DFT results

| Crystal | Space group | System | Method | Calculated E<sub>g</sub> [eV] |
|---|---|---|---|---|
| YPt<sub>2</sub>P<sub>2</sub> | No. 129 | - | r2SCAN | 0.00 |
| MnRu<sub>2</sub>Li | No. 166 | at 9 GPa | r2SCAN | 0.00 |
| V2ReS6 | #8 | - | HSEsol+SOC | 0.00 |
| In<sub>7</sub>Te<sub>10</sub> | No. 155 | at 6 GPa | evGW0@PBEsol | 1.37 |